Calculations on the 197Au Mössbauer spectrum of Nb2RuAu [I4/mmm] with r²SCAN yield a quadrupole splitting (Au) of 0.29 mm/s, a field gradient Vzz (Au) of 2.70 ×10²¹ V/m² and a field gradient's asymmetry (Au) of 0.00.

Calculations on the 193Ir Mössbauer spectrum of tetragonal Ir2TaScCa [I-4m2] with r²SCAN yield a quadrupole splitting (Ir) of -4.44 mm/s, a field gradient Vzz (Ir) of -28.4 ×10²¹ V/m² and a field gradient's asymmetry (Ir) of 0.29.

With r²SCAN+rVV10, we obtain for the 197Au Mössbauer spectrum of hexagonal Zn2AuRhBa4 [P-6m2] a quadrupole splitting (Au) of 2.77 mm/s, a field gradient Vzz (Au) of 26.2 ×10²¹ V/m² and a field gradient's asymmetry (Au) of 0.00.

With r²SCAN, we obtain for the 193Ir Mössbauer spectrum of monoclinic Sn4Ir2Y3 [C2/m] a quadrupole splitting (Ir) of 2.06 mm/s, a field gradient Vzz (Ir) of 12.5 ×10²¹ V/m² and a field gradient's asymmetry (Ir) of 0.65.

With r²SCAN, we obtain for the 197Au Mössbauer spectrum of rhombohedral In2Au2Mg2Ca [R-3m] a quadrupole splitting (Au) of 1.98 mm/s, a field gradient Vzz (Au) of 18.7 ×10²¹ V/m² and a field gradient's asymmetry (Au) of 0.00.

Calculations on the 193Ir Mössbauer spectrum of Sc3IrB7 [Cmcm] with r²SCAN yield a quadrupole splitting (Ir) of 0.46 mm/s, a field gradient Vzz (Ir) of 2.80 ×10²¹ V/m² and a field gradient's asymmetry (Ir) of 0.64.

Calculations on the 193Ir Mössbauer spectrum of IrSF [R3m] with r²SCAN+rVV10 yield a quadrupole splitting (Ir) of -0.35 mm/s, a field gradient Vzz (Ir) of -2.27 ×10²¹ V/m² and a field gradient's asymmetry (Ir) of 0.00.

Calculations on the 193Ir Mössbauer spectrum of monoclinic IrAg2F7 [C2/c] with r²SCAN yield a quadrupole splitting (Ir) of -8.10 mm/s, a field gradient Vzz (Ir) of -52.3 ×10²¹ V/m² and a field gradient's asymmetry (Ir) of 0.18.

With r²SCAN, we obtain for the 193Ir Mössbauer spectrum of cubic InIrFeHf [F-43m] a quadrupole splitting (Ir) of 0.01 mm/s, a field gradient Vzz (Ir) of 0.053 ×10²¹ V/m² and a field gradient's asymmetry (Ir) of 0.00.

With r²SCAN, we obtain for the 193Ir Mössbauer spectrum of orthorhombic Ga5IrSc3 [Amm2] a quadrupole splitting (Ir) of 0.54 mm/s, a field gradient Vzz (Ir) of 3.48 ×10²¹ V/m² and a field gradient's asymmetry (Ir) of 0.05.

With r²SCAN, we obtain for the 193Ir Mössbauer spectrum of Fe4Ni7Ir [P-1] a quadrupole splitting (Ir) of -0.60 mm/s, a field gradient Vzz (Ir) of -3.88 ×10²¹ V/m² and a field gradient's asymmetry (Ir) of 0.23.

With r²SCAN, we obtain for the 197Au Mössbauer spectrum of tetragonal InAu2Y3 [P4/mmm] a quadrupole splitting (Au) of 0.38 mm/s, a field gradient Vzz (Au) of 3.54 ×10²¹ V/m² and a field gradient's asymmetry (Au) of 0.00.

Calculations on the 197Au Mössbauer spectrum of SrAu2Sn2 [C2/m] with r²SCAN yield a quadrupole splitting (Au) of 0.95 mm/s, a field gradient Vzz (Au) of 7.75 ×10²¹ V/m² and a field gradient's asymmetry (Au) of 0.99.

With r²SCAN, we obtain for the 197Au Mössbauer spectrum of monoclinic Sc4AuSe2S [P2/m] a quadrupole splitting (Au) of 2.85 mm/s, a field gradient Vzz (Au) of 23.9 ×10²¹ V/m² and a field gradient's asymmetry (Au) of 0.90.

Calculations on the 197Au Mössbauer spectrum of orthorhombic Ga2AuIr2MnTi2 [Pmm2] with r²SCAN yield a quadrupole splitting (Au) of 1.56 mm/s, a field gradient Vzz (Au) of 14.6 ×10²¹ V/m² and a field gradient's asymmetry (Au) of 0.22.

Calculations on the 193Ir Mössbauer spectrum of SrNiIrAl5 [Imm2] with r²SCAN yield a quadrupole splitting (Ir) of -0.67 mm/s, a field gradient Vzz (Ir) of -4.26 ×10²¹ V/m² and a field gradient's asymmetry (Ir) of 0.35.

With r²SCAN, we obtain for the 193Ir Mössbauer spectrum of AuIrS2 [R-3m] a quadrupole splitting (Ir) of 2.24 mm/s, a field gradient Vzz (Ir) of 14.5 ×10²¹ V/m² and a field gradient's asymmetry (Ir) of 0.00.

Calculations on the 193Ir Mössbauer spectrum of tetragonal Ga4ZnIr [I4/mcm] with r²SCAN yield a quadrupole splitting (Ir) of 0.15 mm/s.

Calculations on the 197Au Mössbauer spectrum of hexagonal Au3Pt2La [P6/mmm] with r²SCAN yield a quadrupole splitting (Au) of 2.88 mm/s, a field gradient Vzz (Au) of 25.4 ×10²¹ V/m² and a field gradient's asymmetry (Au) of 0.66.

Calculations on the 193Ir Mössbauer spectrum of tetragonal IrCuBa2O6 [I4/mmm] with r²SCAN yield a quadrupole splitting (Ir) of -2.66 mm/s, a field gradient Vzz (Ir) of -17.2 ×10²¹ V/m² and a field gradient's asymmetry (Ir) of 0.00.

Calculations on the 193Ir Mössbauer spectrum of La4IrSe3 [Cmmm] with r²SCAN+rVV10 yield a quadrupole splitting (Ir) of 7.23 mm/s, a field gradient Vzz (Ir) of 44.5 ×10²¹ V/m² and a field gradient's asymmetry (Ir) of 0.57.

Calculations on the 197Au Mössbauer spectrum of rhombohedral Au3BaSi [R3m] with r²SCAN yield a quadrupole splitting (Au) of -3.86 mm/s, a field gradient Vzz (Au) of -35.6 ×10²¹ V/m² and a field gradient's asymmetry (Au) of 0.35.

With r²SCAN, we obtain for the 193Ir Mössbauer spectrum of orthorhombic PdIrLa [Imma] a quadrupole splitting (Ir) of -3.55 mm/s, a field gradient Vzz (Ir) of -22.9 ×10²¹ V/m² and a field gradient's asymmetry (Ir) of 0.17.

Calculations on the 197Au Mössbauer spectrum of orthorhombic BiAu [Cmcm] with r²SCAN yield a quadrupole splitting (Au) of 0.64 mm/s, a field gradient Vzz (Au) of 5.95 ×10²¹ V/m² and a field gradient's asymmetry (Au) of 0.33.